Simulation summary

At the SevenNet-0 (machine-learned potential) level, RuNi3Si8 (space group Cmmm) shows a bulk modulus B_0 of 138 GPa.